First-principles data

crystal & symmetry & case & theory & calculated energy band gap [eV] & observed \\
\hline
ZrSiC2 & P63mc & - & HSE06 & 1.57 & - \\
rock-salt ZnO & - & under +1.8% shear between [110] and [001] & LDA (VWN) & 0.88 & unstrained ZnO (phase not stated): band gap 3.2 eV (near room temperature) \\
CuZr$_{2}$Y & P4mm, tetragonal & - & HISS+SOC & 0.00 & - \\
Pb$_{2}$AlDyMg & P3m1, trigonal & - & HSE06 & 0.00 & - \\
GeSi$_{9}$C$_{2}$ & Pmm2, orthorhombic & ε_[100] = +2.4%, uniaxial & r2SCAN & 0.00 & - \\
SnBi$_{2}$PbO$_{6}$ & R3, rhombohedral & - & LDA & 1.95 & - \\
WSi3C4 & Amm2 & -3% biaxial strain in the (001) plane & HSE12s & 0.00 & - \\
Bi$_{5}$Ti$_{2}$S$_{12}$ & C2/m, monoclinic & - & r2SCAN & 0.00 & - \\
Ca2MgO3 & P-3m1 & - & rSCAN & 4.64 & - \\
Na2HgSiS3Se & Cm & on the lattice of Ag2HgSiS3Se & GW (G0W0@PBE) & 2.35 & - \\
Al$_{4}$PAs$_{3}$ & P$\bar{4}$m2, tetragonal & +3% (001) biaxial strain & PBE0 & 2.60 & - \\
RbCsGeBr$_{4}$ & I4mm, tetragonal & -1% (110) biaxial strain & HSEsol & 1.63 & - \\